Within r2SCAN+rVV10, a surface Ga atom (bonded to 3 As, and to C of the adsorbate; 0.1 Å below the adsorbate-free surface's top heavy atom) beside reacted GaMe3 (split into C2H6Ga (on As) and CH3 (on Ga)) on clean GaAs(110) (0.74 nm⁻² coverage) (remark: other products may be lower) is found to have a shortest bond length Ga-As of 2.45 Å, a longest bond length Ga-As of 2.55 Å and a bond length Ga-C (to the adsorbate) of 1.97 Å.